At the r2SCAN+rVV10 level, AgCdTe₂Tl (space group #119) shows a volume per atom of 29.6 Å³ per atom.
According to DFT (r2SCAN), Al₃Fe₅O₁₂ (space group #1) has a maximum on-site magnetic moment of 3.83 μ_B, a magnetisation μ0M of 0.31 T and an energy of the lowest non-ferromagnetic order relative to the ferromagnetic state of -140 meV per magnetic atom.
According to PBEsol+DMFT at 600 K, CrMgO₇P₂ (space group #3) (double counting: following, kelvin: 600) has a magnetic-ion share of the DMFT DOS at the gap edge where that share is smaller (0 if gapless or if a wide band sets the gap) of 78 % and a mean persistent Cr moment (DMFT) of 3.9 μ_B.
At the DFT (PBE) level, Bi₂LaLi (space group #129) shows a formation enthalpy of -0.76 eV per atom.